* niobium monocarbide (NbC) [No. 63]: HSEsol electronic density of states near the Fermi level (within about 0.2 eV) 0.244 states/eV per atom, mean Fermi velocity ⟨vF⟩ 7.509 10⁵ m/s
* La2Ni2GaAs [No. 187]: HSE06 hybrid DFT electronic density of states near the Fermi level (within about 0.2 eV) 0.534 states/eV per atom
* PdNi2Sn4 [No. 166], at 16 GPa: DFT-LDA electronic density of states near the Fermi level (within about 0.2 eV) 0.302 states/eV per atom
* Ti2Mo2C3 [C2/m], +1.5% biaxial strain in the (001) plane: DFT (PBEsol) electronic density of states near the Fermi level (within about 0.2 eV) 0.387 states/eV per atom, E_strain 7.723 meV atom⁻¹, ⟨σ∥⟩ (tension positive) 7.144 GPa
* ordered TaGe0.75Sn0.25 [No. 6]: HSE06 hybrid DFT electronic density of states near the Fermi level (within about 0.2 eV) 0.415 states/eV per atom
* W2TaNbC4 [Pmmm]: DFT (PBEsol) electronic density of states near the Fermi level (within about 0.2 eV) 0.406 states/eV per atom, G_Hill 214.7 GPa, Hill-averaged Young's modulus 537.2 GPa, ν (Hill average) 0.251, longitudinal sound velocity vl (polycrystalline) 6.913 km s⁻¹, polycrystalline transverse sound velocity 3.985 km s⁻¹
* Sc2ZrGaC [No. 123], on the lattice of Sc2TiGaC: WC electronic density of states near the Fermi level (within about 0.2 eV) 0.386 states/eV per atom
* C15 TaCo2 [No. 227]: HSE06 hybrid DFT electronic density of states near the Fermi level (within about 0.2 eV) 0.642 states/eV per atom, spin polarization near the Fermi level -24.08 %, maximum local spin moment 2.256 μ_B
* Ti3Ni3GeSi2 [P-62m], on the lattice of Ti3Pd3GeSi2: HSE06 hybrid DFT electronic density of states near the Fermi level (within about 0.2 eV) 0.370 states/eV per atom
* Ti2RuZn [No. 123], +2% uniaxial strain along [001]: r2SCAN meta-GGA electronic density of states near the Fermi level (within about 0.2 eV) 0.407 states/eV per atom, mean Fermi velocity ⟨vF⟩ 3.214 10⁵ m/s, E_strain 2.406 meV atom⁻¹, applied uniaxial stress (σ > 0 for tension) 2.469 GPa
* WRuCoIr [No. 47]: MS-B86bl electronic density of states near the Fermi level (within about 0.2 eV) 0.427 states/eV per atom, mean Fermi velocity ⟨vF⟩ 5.193 10⁵ m/s
* CaAuAl6 [P4/mmm]: DFT (PBEsol) electronic density of states near the Fermi level (within about 0.2 eV) 0.186 states/eV per atom, G_Hill 41.72 GPa, Hill-averaged Young's modulus 106.1 GPa, elastic tensor component C11 131.8 GPa, elastic tensor component C12 31.12 GPa, elastic tensor component C13 60.41 GPa
* MgSn2Bi2 [No. 36]: DFT-LDA electronic density of states near the Fermi level (within about 0.2 eV) 0.401 states/eV per atom
* ZrAg5Ga [No. 123], on the lattice of ZrPd5Ga: r2SCAN meta-GGA electronic density of states near the Fermi level (within about 0.2 eV) 0.844 states/eV per atom
* Sn2Se [No. 194]: optB88-vdW (remark: doubtful) electronic density of states near the Fermi level (within about 0.2 eV) 0.468 states/eV per atom
* Zr4CN [No. 65], +1% biaxial strain in the (010) plane: DFT (PBEsol) electronic density of states near the Fermi level (within about 0.2 eV) 0.628 states/eV per atom, E_strain 3.604 meV atom⁻¹, ⟨σ∥⟩ (tension positive) 3.568 GPa